{"compound": "4H-SiC(11-20) with an overlayer of SiO2", "system": "Si atom (bonded to 2 O at 1.64 Å, 1 C at 2.01 Å and 1 Si at 2.48 Å; 1.6 Å from the defect's centre; 1.3 Å into the amorphous SiO2 from the interface) at an O vacancy (charge 0; 1.7 Å into the amorphous SiO2 from the interface) in a stack", "method": "PBEsol ΔSCF on HSE06 geometries", "remark": "atoms' shifts narrowly missed their lab check; one small model of the interface; the frozen core made Si's shifts 12% too large in test molecules", "ΔBE (Si 2p, same atom, with defect minus without) [eV]": -0.74, "Si 2p binding-energy shift excluding final-state screening, vs. the same atom with no defect [eV]": -0.16, "final-state component of the Si 2p CLS vs. the same atom in the defect-free cell [eV]": -0.58}